monoclinic hafnium oxide (P2$_{1}$/c), tin-sulfur pair ($\mathrm{Sn_{Hf}}$–$\mathrm{S_{O}}$) / hybrid DFT (HSE06) (remark: the host may rearrange around S_O–Sn_Hf(+6); S_O–Sn_Hf(+6) may not be converged; a level of S_O–Sn_Hf may be missing) / metastable (6+/5+) defect level above the top of the valence band 1.66 eV / metastable (6+/5+) defect level below the bottom of the conduction band 4.02 eV